First-principles data

According to harmonic transition-state theory on rev-vdW-DF2, the reaction Ru(C2H5)Cp(CO)2* → Ru(C2H5)Cp(CO)* + CO* on Ru(10-15) precovered with 8.9 CO per nm² (1.69 nm² cell) (remark: this method missed its lab check on clean surfaces' barriers; may be too fast, as any rise to the separated fragments isn't counted) has a log10 kf(200 °C) in s⁻¹ of 4.7, a log10 kf(300 °C) in s⁻¹ of 6.1 and a log10 kf(400 °C) in s⁻¹ of 7.2.
At the harmonic transition-state theory on optB88-vdW//rev-vdW-DF2 level, the reaction Ir(hfac)(CO)2* → Ir(CO)2* + hfac* on Ir(211) precovered with 2.2 Si per nm² (1.82 nm² cell, hfac: hexafluoroacetylacetonate) (remark: the same calculation in rev-vdW-DF2 missed its lab check on clean surfaces' barriers; the barrier may be too high, as the path starts above the reactants' lowest state; the saddle has no imaginary mode on a rigid slab; may be too fast, as any rise to the separated fragments isn't counted) shows a log10 kf(200 °C) in s⁻¹ of 4.3, a log10 kf(300 °C) in s⁻¹ of 5.6, a log10 kf(400 °C) in s⁻¹ of 6.6 and a log₁₀ of the surface reaction probability per collision from the gas phase at 300 °C of 0.0.
At the harmonic transition-state theory on r2SCAN+rVV10//rev-vdW-DF2 level, Rh(100): cyclo[C(CHCH2)CH(O)CHCHCH]* → cyclo[C(CHCH)CH(O)CHCHCH]* + H* (remark: the same calculation in rev-vdW-DF2 missed its lab check on barriers) shows a log10 kf(200 °C) in s⁻¹ of 9.6, a log10 kf(300 °C) in s⁻¹ of 10.2, a log10 kf(400 °C) in s⁻¹ of 10.6 and a log10(k_rev/s⁻¹) at 300 °C, per site at unit coverages of 7.9.